First-principles data

Task: estimate the HSE result for Cs2CdF4 (I4/mmm) (on the lattice of Cs2MnF4).
Answer: polycrystalline shear modulus in the Voigt-Reuss-Hill approximation 16.17 GPa, polycrystalline Young's modulus (Hill) 43.85 GPa, elastic tensor component C$_{11}$ 97.91 GPa, elastic tensor component C$_{12}$ 33.84 GPa, elastic tensor component C$_{13}$ 30.94 GPa and elastic tensor component C$_{33}$ 73.57 GPa

Q: What does HISS give for Ti$_{3}$In (P4/mmm) (remark: doubtful: the cell is unstable against strain in DFT)?
A: The polycrystalline shear modulus in the Voigt-Reuss-Hill approximation is 65.17 GPa, the polycrystalline Young's modulus (Hill) is 166.9 GPa, the elastic tensor component C$_{11}$ is 186.7 GPa, the elastic tensor component C$_{12}$ is 94.58 GPa, the elastic tensor component C$_{13}$ is 112.5 GPa and the elastic tensor component C$_{33}$ is 138.2 GPa.

Q: What does PET-OMat-S (machine-learned potential) give for Hf$_{2}$Al$_{2}$NbN$_{5}$ (R-3m)?
A: The polycrystalline shear modulus in the Voigt-Reuss-Hill approximation is 122.7 GPa, the polycrystalline Young's modulus (Hill) is 314.7 GPa, the elastic tensor component C$_{11}$ is 367.8 GPa, the elastic tensor component C$_{12}$ is 161.3 GPa, the elastic tensor component C$_{13}$ is 170.5 GPa and the elastic tensor component C$_{33}$ is 442.1 GPa.

Task: estimate the PET-OMat-S (machine-learned potential) result for Ca$_{2}$NbO$_{3}$ (C2/m).
Answer: polycrystalline shear modulus in the Voigt-Reuss-Hill approximation 72.97 GPa, polycrystalline Young's modulus (Hill) 182.8 GPa, maximum phonon frequency at Γ (simulation cell) 444.9 cm⁻¹, Poisson's ratio ν$_{H}$ in the Hill approximation 0.252, longitudinal sound speed in the polycrystalline material 6.765 km s⁻¹ and S-wave velocity of the polycrystalline material 3.893 km s⁻¹

Task: estimate the PET-OMat-S (machine-learned potential) result for AgSi$_{2}$Sb$_{2}$As (Cc).
Answer: polycrystalline shear modulus in the Voigt-Reuss-Hill approximation 18.84 GPa, polycrystalline Young's modulus (Hill) 50.27 GPa, Poisson's ratio ν$_{H}$ in the Hill approximation 0.335, longitudinal sound speed in the polycrystalline material 3.910 km s⁻¹, S-wave velocity of the polycrystalline material 1.949 km s⁻¹ and Debye temperature derived from elastic moduli 217.2 K

Task: estimate the PET-OMAD-S (machine-learned potential) result for LuInSn$_{2}$ (P4/nmm).
Answer: polycrystalline shear modulus in the Voigt-Reuss-Hill approximation 19.00 GPa, polycrystalline Young's modulus (Hill) 52.02 GPa, elastic tensor component C$_{11}$ 88.42 GPa, elastic tensor component C$_{12}$ 71.25 GPa, elastic tensor component C$_{13}$ 42.80 GPa and elastic tensor component C$_{33}$ 104.8 GPa

Task: estimate the PET-OMAD-S (machine-learned potential) result for CaMgPd2Si2 (P-3m1).
Answer: polycrystalline shear modulus in the Voigt-Reuss-Hill approximation 46.85 GPa, polycrystalline Young's modulus (Hill) 119.0 GPa, elastic tensor component C$_{11}$ 195.5 GPa, elastic tensor component C$_{12}$ 73.11 GPa, elastic tensor component C$_{13}$ 39.68 GPa and elastic tensor component C$_{33}$ 117.6 GPa

Task: estimate the PET-OMat-S (machine-learned potential) result for Pb$_{3}$S$_{2}$Te (C2/m) (C2/m ordering).
Answer: polycrystalline shear modulus in the Voigt-Reuss-Hill approximation 22.77 GPa, polycrystalline Young's modulus (Hill) 58.67 GPa, maximum phonon frequency at Γ (simulation cell) 178.4 cm⁻¹, energy relative to the ordered C2/c structure -7.259 meV atom⁻¹, Poisson's ratio ν$_{H}$ in the Hill approximation 0.288 and longitudinal sound speed in the polycrystalline material 3.182 km s⁻¹

Q: What does PET-OMat-S (machine-learned potential) give for Cs$_{2}$CrClBr$_{5}$ (I4mm)?
A: The polycrystalline shear modulus in the Voigt-Reuss-Hill approximation is 3.02 GPa, the polycrystalline Young's modulus (Hill) is 8.04 GPa, the elastic tensor component C$_{11}$ is 10.80 GPa, the elastic tensor component C$_{12}$ is 6.17 GPa, the elastic tensor component C$_{13}$ is 6.71 GPa and the elastic tensor component C$_{33}$ is 10.75 GPa.

Q: What does r²SCAN give for Pb$_{3}$SnTe$_{4}$ (Cmmm)?
A: The polycrystalline shear modulus in the Voigt-Reuss-Hill approximation is 27.26 GPa, the polycrystalline Young's modulus (Hill) is 67.35 GPa, the Poisson's ratio ν$_{H}$ in the Hill approximation is 0.235, the longitudinal sound speed in the polycrystalline material is 3.225 km s⁻¹ and the S-wave velocity of the polycrystalline material is 1.897 km s⁻¹.

Task: estimate the PET-OMat-S (machine-learned potential) result for ZrGeSi4N8 (I-4) (remark: doubtful: the cell is unstable against strain in DFT).
Answer: polycrystalline shear modulus in the Voigt-Reuss-Hill approximation 79.46 GPa, polycrystalline Young's modulus (Hill) 211.1 GPa, elastic tensor component C$_{11}$ 276.3 GPa, elastic tensor component C$_{12}$ 214.1 GPa, elastic tensor component C$_{13}$ 164.5 GPa and elastic tensor component C$_{33}$ 233.4 GPa

Task: estimate the MACE-MPA-0 (machine-learned potential) result for CuZnAlSe3 (Cm).
Answer: polycrystalline shear modulus in the Voigt-Reuss-Hill approximation 22.07 GPa, polycrystalline Young's modulus (Hill) 58.36 GPa, Poisson's ratio ν$_{H}$ in the Hill approximation 0.322, longitudinal sound speed in the polycrystalline material 4.210 km s⁻¹, S-wave velocity of the polycrystalline material 2.155 km s⁻¹ and Debye temperature derived from elastic moduli 253.2 K

Task: estimate the PET-OMat-S (machine-learned potential) result for Fe$_{6}$ZnSi (P-6m2).
Answer: polycrystalline shear modulus in the Voigt-Reuss-Hill approximation 52.07 GPa, polycrystalline Young's modulus (Hill) 139.7 GPa, elastic tensor component C$_{11}$ 224.6 GPa, elastic tensor component C$_{12}$ 143.3 GPa, elastic tensor component C$_{13}$ 76.43 GPa and elastic tensor component C$_{33}$ 281.8 GPa

Q: What does PET-OMAD-S (machine-learned potential) give for HfNb$_{4}$ (C2/m)?
A: The polycrystalline shear modulus in the Voigt-Reuss-Hill approximation is 21.41 GPa, the polycrystalline Young's modulus (Hill) is 60.95 GPa, the Poisson's ratio ν$_{H}$ in the Hill approximation is 0.423, the longitudinal sound speed in the polycrystalline material is 4.009 km s⁻¹, the S-wave velocity of the polycrystalline material is 1.461 km s⁻¹ and the Debye temperature derived from elastic moduli is 187.7 K.

Task: estimate the SevenNet-l3i5 (machine-learned potential) result for Y$_{3}$AuZn$_{2}$Al$_{3}$ (P-62m).
Answer: polycrystalline shear modulus in the Voigt-Reuss-Hill approximation 21.41 GPa, polycrystalline Young's modulus (Hill) 58.43 GPa, elastic tensor component C$_{11}$ 92.70 GPa, elastic tensor component C$_{12}$ 54.06 GPa, elastic tensor component C$_{13}$ 64.52 GPa and elastic tensor component C$_{33}$ 98.44 GPa

Task: estimate the rev-vdW-DF2 result for SiSb$_{4}$Se$_{7}$ (P-3m1).
Answer: polycrystalline shear modulus in the Voigt-Reuss-Hill approximation 26.04 GPa, polycrystalline Young's modulus (Hill) 63.94 GPa, elastic tensor component C$_{11}$ 92.08 GPa, elastic tensor component C$_{12}$ 23.10 GPa, elastic tensor component C$_{13}$ 23.51 GPa and elastic tensor component C$_{33}$ 46.20 GPa